Calculated properties

Within PET-OMat-S (machine-learned potential), Fe2SeTe [P-6m2] is found to have an elastic modulus C44 of 13.14 GPa.

GeC3 [P-4m2] was studied in PET-OMat-S (machine-learned potential), where its elastic modulus C44 equals 228.3 GPa.